When the Σ37 (750)[001] symmetric tilt grain boundary in fcc Cu is calculated with r2SCAN + Landauer transport (remark: this method missed its lab check), the specific resistance is 0.0943 fΩ m², the mean electron reflection probability is 9.92 % and the Landauer conductance per area is 1.053 ×10¹⁵ S/m².
We ran LAK + Landauer transport on the Σ5 (430)/(100)[001] asymmetric tilt grain boundary in fcc Ir (remark: the same calculation in r2SCAN missed its lab check) and found that its specific resistance is 0.783 fΩ m², its mean electron reflection probability (incident from the (430) grain) is 61.1 %, its mean electron reflection probability (incident from the (100) grain) is 60.9 % and its Landauer conductance per area is 0.7788 ×10¹⁵ S/m².
When the Σ3 [1$\bar{1}$0] (22$\bar{1}$)/(001) asymmetrical tilt grain boundary in bcc tungsten is calculated with LAK + Landauer transport (remark: the same calculation in r2SCAN missed its lab check), the specific resistance is 1.96 fΩ m², the mean electron reflection probability (incident from the (22-1) grain) is 58.1 %, the mean electron reflection probability (incident from the (001) grain) is 61.1 % and the Landauer conductance per area is 0.3034 ×10¹⁵ S/m².
When the (11$\bar{2}$1) twin boundary of MoP with the WC structure is calculated with PBEsol + Landauer transport (remark: the same calculation in r2SCAN missed its lab check on pure metals' clean boundaries), the specific resistance is 1.07 fΩ m², the mean electron reflection probability is 41.5 % and the Landauer conductance per area is 0.3877 ×10¹⁵ S/m².
When the fcc Cu(111) / D022 Al3V(112) junction (written bottom/top, 19:4 surface unit cells matched, mismatch strain up to 2%, each crystal twisted by 23° from the previous one (close-packed rows)) is calculated with PBEsol + Landauer transport (remark: the same calculation in r2SCAN missed its lab check on sharp joins of pure metals; an idealized interface; sensitive to the cell, as the crystal has few channels; its magnetic state is unsure), the specific resistance is 9.16 fΩ m², the mean electron reflection probability (incident from the lower Cu) is 93.7 %, the mean electron reflection probability (incident from the upper Al3V) is 34.5 % and the Landauer conductance per area is 0.07001 ×10¹⁵ S/m².
When the intrinsic stacking fault on (1 1 1) with displacement vector 1/6[1 1 -2] in fcc Rh is calculated with PBEsol + Landauer transport (remark: the same calculation in r2SCAN missed its lab check), the specific resistance is 0.103 fΩ m², the mean electron reflection probability is 18.5 % and the Landauer conductance per area is 1.789 ×10¹⁵ S/m².
When the fcc Al(111) / C54 TiSi2(001) junction (listed from the bottom up, matched at 3:1 surface cells, strained by up to 1.5%, close-packed rows parallel, with a the shortest axis and c the longest) is calculated with r2SCAN + Landauer transport (remark: this method missed its lab check on sharp joins of pure metals; an idealized interface), the specific resistance is 1.48 fΩ m², the mean electron reflection probability (incident from the lower Al) is 74.9 %, the mean electron reflection probability (incident from the upper TiSi2) is 31.0 % and the Landauer conductance per area is 0.3589 ×10¹⁵ S/m².
We ran LAK + Landauer transport on Al substituting for Sc at the asymmetric 35.4° grain boundary (1 -4 1)/(-11 -4 5) (Σ27) in L12 Al3Sc (lowest-energy of the configurations sampled, 1.88 antisite atoms nm⁻²) (remark: the same calculation in r2SCAN missed its lab check on pure metals' clean boundaries) and found that its specific resistance is 1.72 fΩ m², its mean electron reflection probability (incident from the (1 -4 1) grain) is 50.1 %, its mean electron reflection probability (incident from the (-11 -4 5) grain) is 48.9 % and its Landauer conductance per area is 0.2878 ×10¹⁵ S/m².